First-principles data

Compound	Space group	Case	Theory	Remark	Surface energy [J/m²]
rhombohedral BaNi₁₂Be₆(101̄1)	R3̄m, rhombohedral	without spin polarization	r²SCAN	-	1.92
tetragonal Y₂BiO₂(1 0 1)	I4/mmm, tetragonal	-	r²SCAN	-	0.85
tetragonal Ba₂Sb(1 1 0)	I4/mmm, tetragonal	another cut of the same face	r²SCAN+rVV10	-	0.59
BaLu11Ir12	P4/mmm	(001) surface, another cut	r²SCAN	-	1.49
tetragonal HfGaSb(0 0 1)	P4/nmm, tetragonal	-	r²SCAN	-	0.56
orthorhombic CeRh(0 1 0)	Cmcm, orthorhombic	-	PBE	-	0.84
triclinic PtSi₅₁(0 1 0)	P1, triclinic	-	r²SCAN	-	1.56
IrB3S3	Cm	(110) surface	r²SCAN	may be polar	1.00
trigonal YMgGeCl(0001)	P3m1, trigonal	-	r²SCAN	may be polar	0.38
WAl12	Im-3	(110) surface	r²SCAN	-	1.18
tetragonal NiPtGe(2 0 1)	P4/nmm, tetragonal	without spin polarization	r²SCAN	-	1.22
trigonal LiYCu₂P₂(0001)	P3̄m1, trigonal	-	r²SCAN	-	0.59